Simulation summary

We ran r2SCAN+rVV10 on amorphous BN (atomic ratio B:N = 76:24, ρ = 2.393 g/cm³) (remark: a learned potential made the glass; this method failed its lab check; its conductivities tend to be low) and found that its kAF (T = 300 K) is 1.71 W m⁻¹ K⁻¹ and its 300 K thermal diffusivity is 0.702 mm²/s.
When amorphous Al40B29Si26Zr5 oxide is calculated with DFT-r2SCAN (remark: a learned potential made the glass), the zero-frequency dielectric constant is 5.793.